Computed values

Crystal	Case	Method	Remark	Stable charge state with the Fermi level at the VBM of monoclinic ZrO2 [e]	Thermodynamically stable charge q with EF at EC of monoclinic ZrO2 [e]
an O vacancy near the interface of monoclinic ZrO2(001) on amorphous SiO2	0.8 Å into the monoclinic ZrO2 from interface 2, at a site bonded to 2 Zr	r2SCAN	one site in one model; shallow levels aren't counted	2	0.00